Simulation summary

Q: What does r²SCAN give for SrFe2Se4 in I4/m, tetragonal (+2.4% (001) biaxial strain)?
A: The density of states within about 0.2 eV of the Fermi energy is 0.478 states/eV per atom, the spin polarization near the Fermi level is 83.43 % and the largest local magnetic moment (spin contribution) is 2.841 μ_B.

Task: estimate the GGA-PBEsol result for Ta2B in I4/mcm (+4.5% biaxial strain in the (001) plane, other dimensions held).
Answer: density of states within about 0.2 eV of the Fermi energy 0.518 states/eV per atom, energy relative to the unstrained structure 93.61 meV atom⁻¹ and average in-plane normal stress (+ tensile, − compressive) 23.05 GPa

Q: What does HSE give for Mn2CoNi4 in Imm2, orthorhombic?
A: The density of states within about 0.2 eV of the Fermi energy is 0.303 states/eV per atom, the spin polarization near the Fermi level is -28.03 % and the largest local magnetic moment (spin contribution) is 3.817 μ_B.

Task: estimate the DFT-LDA result for Hf2Co6C in Fm-3m, cubic (spin-paired calculation).
Answer: density of states within about 0.2 eV of the Fermi energy 0.966 states/eV per atom

Q: What does r²SCAN give for rhenium in P63/mmc, hexagonal?
A: The density of states within about 0.2 eV of the Fermi energy is 0.666 states/eV per atom and the average band velocity magnitude at EF is 5.497 10⁵ m/s.

Q: What does r2SCAN+rVV10 give for Y2OsPt3Si4 in P-4m2, tetragonal?
A: The density of states within about 0.2 eV of the Fermi energy is 0.286 states/eV per atom.

Task: estimate the r²SCAN result for Au7Mn2 in P-31m, trigonal (remark: not the ground state).
Answer: density of states within about 0.2 eV of the Fermi energy 0.313 states/eV per atom, spin polarization near the Fermi level -18.72 % and largest local magnetic moment (spin contribution) 4.345 μ_B

Task: estimate the r²SCAN result for Fe6O in P-31m.
Answer: density of states within about 0.2 eV of the Fermi energy 0.680 states/eV per atom, spin polarization near the Fermi level -72.19 % and largest local magnetic moment (spin contribution) 2.931 μ_B

Task: estimate the HSE result for NbWSi2C4 in P3m1, trigonal.
Answer: density of states within about 0.2 eV of the Fermi energy 0.238 states/eV per atom

Task: estimate the PBEsol+SOC result for TaMn2Ga in P4/mmm (+2.4% biaxial strain in the (001) plane).
Answer: density of states within about 0.2 eV of the Fermi energy 0.706 states/eV per atom, largest local magnetic moment (spin contribution) 1.171 μ_B and largest single-atom μ_orb (magnitude) 0.040 μ_B

Task: estimate the rev-vdW-DF2 result for HfPtTe4 in P2/m, monoclinic.
Answer: density of states within about 0.2 eV of the Fermi energy 0.418 states/eV per atom

Q: What does WC give for ordered Nb0.75Ta0.25Co in P4/mmm, tetragonal?
A: The density of states within about 0.2 eV of the Fermi energy is 0.869 states/eV per atom and the largest local magnetic moment (spin contribution) is 1.363 μ_B.

Task: estimate the vdW-DF3-opt1 result for Pd8Cu in I4/mmm, tetragonal.
Answer: density of states within about 0.2 eV of the Fermi energy 1.640 states/eV per atom

Task: estimate the DFT-LDA result for ordered Sc0.5In0.5BN2 in P4/mmm, tetragonal.
Answer: density of states within about 0.2 eV of the Fermi energy 0.205 states/eV per atom

Task: estimate the r²SCAN result for Rh3Co in Pm-3m, cubic (+1.5% [110] uniaxial strain).
Answer: density of states within about 0.2 eV of the Fermi energy 1.034 states/eV per atom, average band velocity magnitude at EF 3.995 10⁵ m/s, spin polarization near the Fermi level -35.51 % and largest local magnetic moment (spin contribution) 2.247 μ_B

Task: estimate the r2SCAN-L result for UAu2Ge2 in I4/mmm (remark: not the ground state).
Answer: density of states within about 0.2 eV of the Fermi energy 0.472 states/eV per atom, spin polarization near the Fermi level 46.19 % and largest local magnetic moment (spin contribution) 2.669 μ_B